Calculated properties

[DD-PBE0 on HSE06 geometries] 4H-CSi (space group P6_3mc), complex of a carbon-site vacancy and a magnesium-on-silicon substitution, 4H polytype, charge -1, spin 1/2, on the hexagonal site of C and the quasi-cubic site of Si, about Cs symmetry, nucleus: Si with 4 C at 1.88 to 1.89 Å, 6.26 Å from the atom with the most spin, mean of 2 alike (remark: the isotropic part lacks core polarization): ²⁹Si isotropic hyperfine coupling constant = -16.0 MHz, silicon-29 dipolar hyperfine coupling constant (A∥ − A_iso)/2 = -1.15 MHz
[r²SCAN with semicore states] amorphous InGaZnO4 of low density (5.24 g/cm³), O atom (bonded to 2 In and 2 Zn at 2.00 to 2.35 Å), defect-free, quenched sample 7 (remark: such values missed their lab check; a learned potential made the glass; the sign means little, as η is near 1): NQCC C_Q for ¹⁷O = -1.70 MHz
[r²SCAN+rVV10] wurtzite Al0.75Sc0.25N alloyed with Ga at 8.33% of the cation sites, (0001) epitaxial film, -3% biaxial strain, alloy modeled by one Al32Sc12Ga4N48 SQS: volumetric mass density = 3.723 g/cc, effective polar phonon frequency for E ⊥ c = 647 cm⁻¹, effective polar-mode frequency along the c-axis = 573 cm⁻¹
[DFT-r2SCAN] Si dangling bond (backed by two Si and one O) with added SH near the interface of HfO2 on Si(001), 0.5 Å into the silicon from its upper (001) interface with HfO2 (interface 1) (remark: one site in one model; the site was built around H, so may be tight; a lower structure may be missing; the passivant also bonds to other atoms; not checked against measurements): passivation reaction energy (negative if exothermic) exchanging atoms with orthorhombic S8 and H2 molecules (Fermi level at mid-gap of Si) = -1.61 eV, passivation reaction energy ΔEr (products minus reactants, H2S source, 1/2 H2 by-product, EF at mid-gap of Si) = -1.33 eV
[DD-PBE0 on HSE06 geometries] monoclinic HfO2 (space group P2_1/c), complex of an oxygen-site vacancy and a titanium-on-hafnium substitution, charge -2, spin 1, on the O site with 4 Hf at a mean 2.20 Å, about C1 symmetry, nucleus: Ti with 6 O at 2.13 to 2.29 Å, part of the defect and with the most spin (remark: transition-metal guests' couplings missed their lab check; the orbital term is left out, and may be large): ⁴⁷Ti anisotropic hyperfine coupling b (A∥ = a + 2b) = 3.20 MHz
[RPBE//rev-vdW-DF2] the reaction NH3* + F* → NH2* + HF* on Ni/Si-terminated NiSi(111) (remark: the top lies below the separated reactants or products): activation energy Ea (reference: reactants adsorbed separately) = 1.45 eV
[ωB97X-D3(BJ)] gaseous SiCl2(NEt2), name: dichloro(diethylamido)silicon: distance from the silicon centre to a ligand chlorine atom = 2.063 Å, r(Si-N) = 1.704 Å, Cl–Si–Cl interatomic angle = 109 deg, min ∠Cl-Si-N = 108 deg, widest Cl–Si–N angle = 109 deg
[optB88-vdW//rev-vdW-DF2] PH3* on Al/Ni-terminated NiAl(110) (remark: the same calculation in rev-vdW-DF2 missed its lab check on binding energies): harmonic free energy of adsorption at 10 Pa and 200 °C = 0.27 eV, harmonic free energy of adsorption at 10 Pa and 300 °C = 0.50 eV, harmonic free energy of adsorption at 10 Pa and 400 °C = 0.72 eV
[harmonic transition-state theory on optB88-vdW//rev-vdW-DF2] the reaction SiHBr* → SiH* + Br* on Si-terminated TaSi2(10-12) (remark: the same calculation in rev-vdW-DF2 missed its lab check on barriers; the surface itself rearranges): log10 of the forward rate constant in s⁻¹ at 200 °C = 6.5, log10 of the forward rate constant in s⁻¹ at 300 °C = 7.7, log10 of the forward rate constant in s⁻¹ at 400 °C = 8.5
[HSE06-D3(BJ)//r²SCAN+rVV10] 2×1-reconstructed Si(100) with both atoms of each dimer terminated by one H apiece, reaction Si-H* + SiHCl3 → Si-SiHCl2* + HCl, slab cell with a surface area of 1.18 nm² (remark: r2SCAN+rVV10 missed its lab check on barriers): Ea from the adsorbed state = 1.91 eV, TS energy relative to separated reactants = 1.45 eV
[PW6B95-D3(BJ)//ωB97X-D3(BJ)] the gas-phase reaction HfCpCl3 + Si(NH2)(OSiH3)3 → Hf(NH2)CpCl2 + SiCl(OSiH3)3, second reactant: a molecular model of an amino group on oxide; surface modeled: silicon oxynitride (remark: not checked against measurements; the saddle lies below the separated products; another of the model's groups binds in the highest saddle, which may lie too low): Δ‡H at 298 K (singlet PES, referenced to separated reactants) = 6.6 kJ mol⁻¹
[transition-state theory on r²SCAN-D4//PBE0-D3(BJ)] gas-phase reaction Ti(C5Me5)(OMe)3 + H2 → TiH(OMe)3 + C5Me5H (remark: not checked against measurements): log10 of the pseudo-first-order rate constant in s⁻¹ at 100 Pa of co-reactant and 200 °C = -19.8, log10 of the pseudo-first-order rate constant in s⁻¹ at 100 Pa of co-reactant and 300 °C = -15.8, log10 of the pseudo-first-order rate constant in s⁻¹ at 100 Pa of co-reactant and 400 °C = -13.0
[RPBE on r²SCAN+rVV10 geometries] ferroelectric orthorhombic (Pca2_1) ZrO2(001) sandwiched between short-circuited Si-terminated NiSi2(001) electrodes, single-domain film of 8 cation layers, abrupt interfaces, fluorite NiSi2 coherently strained to the film, cubic fluorite as the polarization reference (remark: the same calculation in HSE06 missed its lab check; the electrode is strained by up to 5.8%; an electrode reconstructed): EC − EF at the interface that the polarisation points away from = 1.04 eV, electron Schottky barrier height with polarization pointing toward the interface = 0.95 eV, hole Schottky barrier height with polarization pointing away from the interface = 2.87 eV, depth of the valence-band maximum below the electrode Fermi level (P toward the interface) = 2.96 eV
[ωB97M-V with measured sublimation enthalpies and rev-vdW-DF2's formation energy of the solid] reaction Ni(tmeda)Cl2(g) + Si3H8(g) → NiSi2(s) + tmeda(g) + SiCl2(g) + 4 H2(g), tmeda: tetramethylethylenediamine (remark: this method missed its lab check): heat of reaction at 298 K (ΔH) = -0.66 eV
[CCSD(T)//ωB97X-D3(BJ)] the gas-phase dissociative electron attachment e⁻ + CH2FCN → CH2CN + F⁻, parent molecule: fluoroacetonitrile (remark: not checked against measurements): thermochemical threshold Eth(0 K) = 0.85 eV
[PBEsol ΔSCF on r²SCAN+rVV10 geometries] clean Ru(0001) surface, O atom (in CO; bonded to C) of reacted tricarbonyl(1,3-cyclohexadiene)ruthenium (split into C8H8O2Ru (on Ru) and CO (on Ru)), 0.99 nm⁻² coverage (remark: not checked against measurements; other products may be lower): core-level O 1s binding-energy shift (relative to O bonded to C in gaseous Ru(chd)(CO)3, after adding the adsorbate-free surface's work function) = -3.59 eV
[RPBE] pseudomorphic W on Ag(111) (remark: the same calculation in r2SCAN+rVV10 missed its lab check on wetting): energy cost per film atom of growing monolayer 1 from strain-free bulk metal (negative when wetting is favoured) = 2.33 eV, film growth energy per atom for monolayer 2, referenced to the relaxed bulk metal = -0.31 eV, film growth energy per atom for monolayer 3, referenced to the relaxed bulk metal = 0.56 eV, formation energy of the first monolayer per unit area, from the bulk metal and the bare substrate = 4.86 J/m^2, binding energy per atom of the first monolayer relative to free atoms (positive = bound) = 5.33 eV, E_buried − E_overlayer per film atom, for the first monolayer under the top substrate layer = -0.58 eV
[r²SCAN+rVV10] polar orthorhombic ZrO2 (space group 29) with cation-site Mg at 6.25% and compensating O vacancies on 3.12% of the O sublattice, fully relaxed, single Zr30Mg2O62 SQS (remark: not checked against measurements): Hill average of the bulk modulus, KH = 197 GPa, shear modulus G (VRH) = 87 GPa
[rev-vdW-DF2] elementary step HCl_ad → Cl_ad + H_ad on the Ir(111) surface in the presence of 5.8 coadsorbed CO per nm², lateral cell area: 1.03 nm² (remark: this method missed its lab check on clean surfaces' barriers; it binds differently on the clean surface): change in apparent activation energy relative to the clean surface, both measured from the gas phase = 0.05 eV
[transition-state theory on rev-vdW-DF2//r²SCAN+rVV10] amorphous SiO2 with 4.1×10¹⁴ OH/cm², trichloro(cyclopentadienyl)hafnium adsorbed on a full inhibitor layer of acetic acid (bound by AcOH + OH* → C2H3O2* + H2O; 3.4 per nm²), less one molecule per cell,, 1.45 nm² slab cell, gas phase at 10 Pa (remark: not checked against measurements; one patch of a glass that a learned potential made; the slab has a lower form; with estimated vibrations): base-10 logarithm of the equilibrium fractional coverage of the intact adsorbate at 250 °C, without reactions = -6.6
[transition-state theory on rev-vdW-DF2//r²SCAN+rVV10] amorphous Al2O3 with 7.2×10¹⁴ OH/cm², reaction AlMe3 → AlMe2* + Me* (AlMe3 = trimethylaluminium) at a full inhibitor layer of acetic acid (bound by AcOH + OH* → C2H3O2* + H2O; 5.4 per nm²), less one molecule per cell,, 1.11 nm² slab cell, gas phase at 10 Pa (remark: not checked against measurements; from a constrained structure, not a true saddle; one patch of a glass that a learned potential made; the reference layer relaxed to a lower form; the slab has a lower form; with estimated vibrations): log10 of the first-order rate constant for reaction of the adsorbed species, in s⁻¹, at 250 °C = -10.4
[a collision-limit estimate on ωB97M(2)//PBE0-D3(BJ)] the gas-phase reaction SbCl3(PMe3) → SbCl3 + PMe3 (remark: not checked against measurements; at the collision or kT/h limit): upper bound on log10(k∞/s⁻¹) at 300 °C = 13.1, upper bound on log10(k∞/s⁻¹) at 400 °C = 13.1
[ωB97M-V//r²SCAN+rVV10] adsorbed HfCl4 on β-Ga2O3(010) after fluorination to 2.9 terminal plus 8.7 bridging F per nm², non-dissociative adsorption, θ = 0.73 nm⁻² (remark: not checked against measurements; the surface is metastable, as it has a lower form; at best metastable, as a reacted form is lower in r2SCAN+rVV10; a bond of the surface opens): E_slab+ads − E_slab − E_ads,free = -2.26 eV
[DFT-r2SCAN] MoN (space group Pnma), nickel-on-nitrogen substitution: Bader charge on Ni = -0.68 e, Ni site moment, m(Ni) = 0.0 Bohr magnetons, relaxation volume = 7.7 Å³, shortest Ni-Mo interatomic distance = 2.31 Å, shortest Ni-N interatomic distance = 2.85 Å